Calculated properties

- Ti<sub>5</sub>GaSi<sub>2</sub> in I4/mcm: r2SCAN formation energy -0.66 eV per atom
- Rb5AuO2S in P4/mmm: r²SCAN+rVV10 formation energy -1.15 eV per atom
- Cu2ZrGa in Fm-3m: r2SCAN formation energy -0.33 eV per atom
- ZnGe<sub>14</sub>Si<sub>17</sub> in Pm: r2SCAN formation energy 0.05 eV per atom
- GeBrCl in P-1: r²SCAN+rVV10 formation energy -0.74 eV per atom
- Y3Au5 in P-62m: r2SCAN formation energy -0.88 eV per atom
- Ba3RhAg2 in Pnma: r2SCAN formation energy -0.24 eV per atom
- Y2CuInS4 in Cmcm: r2SCAN formation energy -1.63 eV per atom
- Ca8PdAg2 in C2/m: r2SCAN formation energy -0.22 eV per atom
- TiIr in Cmmm: r2SCAN formation energy -0.96 eV per atom
- FeNiRhGa in F-43m: r2SCAN formation energy -0.35 eV per atom
- K2Au2UTe4 in C2/m: r²SCAN+rVV10 formation energy -0.83 eV per atom
- Li2Cu2US4 in C2/m: r2SCAN formation energy -1.19 eV per atom
- Ti<sub>5</sub>FeCo<sub>6</sub> in Immm: r2SCAN formation energy -0.36 eV per atom
- Cu<sub>7</sub>Ag in R-3m: r2SCAN formation energy 0.07 eV per atom
- C<sub>18</sub>H<sub>32</sub>Cl<sub>2</sub>N<sub>12</sub>O<sub>4</sub>Zn in P-1: r²SCAN+rVV10 formation energy -0.30 eV per atom